DFT results

clean Ir(111), surface Ir atom (bonded to 9 Ir, and to O of the adsorbate; level with the adsorbate-free surface's top heavy atom) beside intact adsorbed MeOH, at a coverage of 0.98/nm²; RPBE ΔSCF on r2SCAN+rVV10 geometries; Ir 4f7/2 core-electron binding energy (CEBE) from EF on a scale anchored to one measured line 60.64 eV; XPS chemical shift of Ir 4f7/2 from the substrate component -0.17 eV